Simulation summary

DFT (r2SCAN) predicts that Ce2Tc3Cu in C2/m has a ⟨V_Bader⟩(Ce) of 18.9 Å^3, a ⟨V_Bader⟩(Tc) of 18.3 Å^3 and a ⟨V_Bader⟩(Cu) of 14.7 Å^3.

r²SCAN+rVV10 predicts that GeI6PbRb2 in Fm-3m has a mean Bader charge on rubidium atoms of 0.89 e, a mean Bader charge on lead atoms of 0.96 e, a mean Bader charge on germanium atoms of 0.76 e and a mean Bader charge on iodine atoms of -0.59 e.

DFT (r2SCAN) gives Ba2In4IrRh in Amm2 a cell volume per atom of 26 Å3/atom.

hybrid DFT (HSE06) predicts that C18H9Cl2N3O3 in P-1 has a calculated E_g of 3.9 eV.